Calculated properties

SrPt2Au3 (space group P6/mmm) was studied in HSE06 hybrid DFT (remark: without LO-TO splitting), where its top zone-centre optical mode equals 190 cm^-1.

Within GGA-PBEsol, K2PbGeBr6 (space group R3) (at 3 GPa) (remark: without LO-TO splitting) is found to have a top zone-centre optical mode of 178 cm^-1.

TaRhNiCu (space group I-4m2) was studied in GGA-PBEsol (remark: without LO-TO splitting), where its top zone-centre optical mode equals 234 cm^-1.

ordered Fe3Sn0.5Ge0.5 (space group P4/mmm) was studied in PET-OMat-S (machine-learned potential) (remark: without LO-TO splitting), where its top zone-centre optical mode equals 269 cm^-1.

Mo2RhNi (space group Pmmm) was studied in GGA-PBEsol (remark: without LO-TO splitting), where its top zone-centre optical mode equals 246 cm^-1.

Mg6TiO8 (space group Fm-3m) was studied in r2SCAN meta-GGA (remark: without LO-TO splitting), where its top zone-centre optical mode equals 671 cm^-1.

Within PET-OMat-S (machine-learned potential), chalcopyrite cadmium germanium phosphide (-1% biaxial strain in the (001) plane) (remark: without LO-TO splitting) is found to have a top zone-centre optical mode of 367 cm^-1.

KAg2Cl3 (space group Immm) was studied in GAM (remark: without LO-TO splitting), where its top zone-centre optical mode equals 193 cm^-1.